First-principles data

With rev-vdW-DF2, we obtain for one Nb atom filling a single Mo vacancy 3.1 Å beneath the Si-terminated (112) facet of tetragonal-phase MoSi₂ a z(Nb) − z(top atoms of clean surface) of -3.01 angstrom, a shift of Nb from its lattice site of 0.06 angstrom, a distance from the niobium atom to its nearest silicon neighbor of 2.62 angstrom, a distance from the niobium atom to its nearest molybdenum neighbor of 3.16 angstrom, a Bader effective charge of Nb of 0.69 e and a maximum atomic displacement d_max in the host of 0.17 angstrom.